AlN, Mg_Al–Mg_Al pair, charge -1, spin 1/2, about Cs symmetry, nucleus: Mg with 4 N at 2.00 to 2.07 Å, part of the defect, 2.07 Å from the atom with the most spin by PBEsol on HSE06 geometries => ²⁵Mg NQCC 8.41 MHz, atomic spin population (Voronoi partitioning) 0.010 electrons
MgO, Li_Mg, charge 0, spin 1/2, about C4v symmetry, nucleus: Mg with 6 O at 2.01 to 2.21 Å, 2.21 Å from the atom with the most spin by r2SCAN on HSE06 geometries (remark: HSE06, which gave the structure, may spread the hole too far) => ²⁵Mg NQCC 2.71 MHz, atomic spin population (Voronoi partitioning) 0.002 electrons